crystal & case & method & remark & mean ICOHP per O–Si bond for added O coordinated to 2 Si and lying more than 0.6 Å below at least one of them [eV] & O–Si bond order ⟨ICOBI⟩ for added O with 2-fold Si coordination and at least one bonded Si more than 0.6 Å above it \\
\hline
4H-SiC(0001), with one H on each top Si atom, after adsorbing 12.2 O per nm² & 0.98 nm² cell & r2SCAN+rVV10 & a rebuilt layer, which a real surface needn't reach; from a provisional projection; on the hexagonally stacked one of this polytype's two terraces & -8.95 & 0.76 \\